Computed values

With r²SCAN and r²SCAN+rVV10, we obtain for monoclinic diyttrium tritelluride (C2/m) a highest infrared-active longitudinal optical mode frequency of 204 cm^-1.
Calculations on tetragonal BiOCl (P4/nmm) with HSE06 hybrid DFT yield a high-frequency dielectric constant ε∞ of 5.38, a n of 2.32, a birefringence magnitude of 0.270, a below-bandgap Fresnel reflectance of 0.158 and an electronic polarizability of 7.90 Å³ per formula unit. Measurements on it find a refractive index of 2.15 (at 589 nm, 298 K) and a size of the birefringence of 0.03 (bismoclite, at 589 nm).